Calculated properties

Calculations on SiH3 adsorbed on Si-terminated MnP-type RhSi(011) (axes b < a < c) precovered with 4.4 CH2CHCH2 per nm² (simulation cell of 1.58 nm² in the surface plane) with rev-vdW-DF2 yield a nearest surface Rh distance from adsorbate Si of 2.33 Å, a nearest surface Rh distance from adsorbate H of 1.76 Å and a maximum Si–H bond distance in the adsorbate of 1.71 Å.